DFT results

## Hf-Ti compound HfTi₃ (space group P6₃/mmc)
r2SCAN meta-GGA results
smallest titanium–titanium separation d_min: 2.90 angstrom
shortest Hf–Ti bond length: 2.97 angstrom

## scandium chromium phosphide (ScCr₆P₄) (space group P6̄m2)
r2SCAN meta-GGA results
shortest Cr–P bond length: 2.35 angstrom
shortest Sc–P bond length: 2.77 angstrom

## zinc manganese selenide (ZnMnSe₂) (space group R3m)
r2SCAN meta-GGA results
shortest Zn–Se bond length: 2.46 angstrom
shortest Mn–Se bond length: 2.51 angstrom

## Sc3Pd4Zn4 (space group Immm)
r2SCAN meta-GGA results
shortest Pd–Zn bond length: 2.50 angstrom
shortest Sc–Pd bond length: 2.83 angstrom

## Ta-Pd-Pt compound TaPd₄Pt₄ (space group I4/mmm)
r2SCAN meta-GGA results
smallest platinum–platinum separation d_min: 2.72 angstrom
shortest Ta–Pd bond length: 2.75 angstrom

## Ti-Rh-Ir compound Ti₅RhIr₄ (space group P4/mmm)
r2SCAN meta-GGA results
shortest Ti–Ir bond length: 2.69 angstrom
shortest Ti–Rh bond length: 2.69 angstrom

## titanium iron silicide (TiFeSi) (space group P6̄2m)
r2SCAN meta-GGA results
shortest Fe–Si bond length: 2.33 angstrom
shortest Ti–Si bond length: 2.56 angstrom

## tantalum nickel germanide (TaNiGe) (space group P4/nmm)
r2SCAN meta-GGA results
shortest Ni–Ge bond length: 2.36 angstrom
shortest Ta–Ge bond length: 2.65 angstrom

## rubidium beryllium uranium chloride (RbBe₂UCl₈) (space group R3̄)
r²SCAN+U results
shortest Be–Cl bond length: 1.93 angstrom
shortest U–Cl bond length: 2.79 angstrom
shortest Rb–Cl bond length: 3.63 angstrom

## CoRuO4 (space group Pnc2)
r²SCAN+U results
shortest Ru–O bond length: 1.88 angstrom
shortest Co–O bond length: 1.97 angstrom

## NiRh4Zn5 (space group P4/mmm)
r2SCAN meta-GGA results
shortest Ni–Zn bond length: 2.50 angstrom
shortest Rh–Zn bond length: 2.56 angstrom

## dysprosium manganese silicide (Dy₂Mn₃Si₅) (space group P4/mnc)
r2SCAN meta-GGA results
shortest Mn–Si bond length: 2.38 angstrom
shortest Dy–Si bond length: 2.79 angstrom

## yttrium nickel rhodium boride (Y₂NiRh₄B₄) (space group Fmmm)
r2SCAN meta-GGA results
shortest Ni–B bond length: 2.03 angstrom
shortest Rh–B bond length: 2.12 angstrom
shortest Y–B bond length: 2.90 angstrom

## La-Au-Sn compound LaAuSn (space group P6₃mc)
r2SCAN meta-GGA results
shortest Au–Sn bond length: 2.81 angstrom
shortest La–Au bond length: 3.20 angstrom

## C12H10Cl2N4Zn (space group C2/c)
r²SCAN+rVV10 results
shortest C–H bond length: 1.08 angstrom
shortest C–N bond length: 1.32 angstrom
smallest carbon–carbon separation d_min: 1.36 angstrom
shortest Zn–N bond length: 2.00 angstrom
shortest Zn–Cl bond length: 2.25 angstrom

## Ba-Au-Ga compound BaAu₂Ga₅ (space group C2/m)
r2SCAN meta-GGA results
shortest Au–Ga bond length: 2.51 angstrom
shortest Ba–Ga bond length: 3.43 angstrom

## Y-Zn-In compound Y₂Zn₁₆In (space group R3m)
r2SCAN meta-GGA results
smallest zinc–zinc separation d_min: 2.51 angstrom
shortest Zn–In bond length: 2.67 angstrom
shortest Y–Zn bond length: 3.00 angstrom

## platinum bismuth selenide (Pt₃Bi₂Se₂) (space group I2₁3)
r2SCAN meta-GGA results
shortest Pt–Se bond length: 2.45 angstrom
shortest Pt–Bi bond length: 2.81 angstrom

## MnCu6Zn5 (space group Immm)
r2SCAN meta-GGA results
shortest Cu–Zn bond length: 2.51 angstrom
shortest Mn–Cu bond length: 2.57 angstrom

## La3Zn4Ga4 (space group Immm)
r2SCAN meta-GGA results
shortest Zn–Ga bond length: 2.48 angstrom
shortest La–Ga bond length: 3.27 angstrom
shortest La–Zn bond length: 3.28 angstrom

## Y-Pd compound Y₂Pd₃ (space group Cmce)
r2SCAN meta-GGA results
smallest palladium–palladium separation d_min: 2.67 angstrom
shortest Y–Pd bond length: 2.84 angstrom

## Nb-Mn-Ru compound Nb₃Mn₈Ru (space group P3m1)
r2SCAN meta-GGA results
smallest manganese–manganese separation d_min: 2.41 angstrom
shortest Nb–Ru bond length: 2.83 angstrom
shortest Nb–Mn bond length: 2.84 angstrom

## C₁₄H₁₇IO₃ (space group P1̄)
r²SCAN+rVV10 results
shortest C–H bond length: 1.08 angstrom
shortest C–O bond length: 1.21 angstrom
smallest carbon–carbon separation d_min: 1.34 angstrom
shortest C–I bond length: 2.11 angstrom

## magnesium manganese selenide (Mg₄MnSe₅) (space group I4̄)
r²SCAN+rVV10 results
shortest Mn–Se bond length: 2.54 angstrom
shortest Mg–Se bond length: 2.56 angstrom

## Rh-Pt-Al compound Rh₆PtAl (space group C2/m)
r2SCAN meta-GGA results
shortest Rh–Al bond length: 2.63 angstrom
smallest rhodium–rhodium separation d_min: 2.64 angstrom
shortest Rh–Pt bond length: 2.70 angstrom

## ZrTaRu2 (space group P4/mmm)
r2SCAN meta-GGA results
shortest Ta–Ru bond length: 2.77 angstrom
shortest Zr–Ru bond length: 2.77 angstrom

## LaPdSb (space group P63/mmc)
r²SCAN+rVV10 results
shortest Pd–Sb bond length: 2.66 angstrom
shortest La–Pd bond length: 3.36 angstrom

## thallium silver telluride (TlAg₅Te₄) (space group Immm)
r²SCAN+rVV10 results
shortest Ag–Te bond length: 2.77 angstrom
shortest Tl–Te bond length: 3.24 angstrom

## tantalum palladium selenide (Ta₄Pd₃Se₁₂) (space group C2/m)
r²SCAN+rVV10 results
shortest Pd–Se bond length: 2.44 angstrom
shortest Ta–Se bond length: 2.51 angstrom

## V3OF11 (space group P1)
r²SCAN+U+rVV10 results
shortest V–O bond length: 1.57 angstrom
shortest V–F bond length: 1.73 angstrom

## Tl₂(SeH)Cl (space group P2₁/m)
r²SCAN+rVV10 results
shortest H–Se bond length: 1.47 angstrom
shortest Tl–Cl bond length: 2.93 angstrom
shortest Tl–Se bond length: 3.21 angstrom

## YNiGe3 (space group I4mm)
r2SCAN meta-GGA results
shortest Ni–Ge bond length: 2.28 angstrom
shortest Y–Ge bond length: 3.13 angstrom